Simulation summary

Task: estimate the PET-MAD-S 1.6 (machine-learned potential) result for RhPtZnSn in Pmmm.
Answer: energy of formation -0.47 eV/atom

Q: What does PET-OMat-S+D3(BJ) (machine-learned potential) give for Ba2SrCaSe4 in Cmmm, orthorhombic?
A: The energy of formation is -2.02 eV/atom.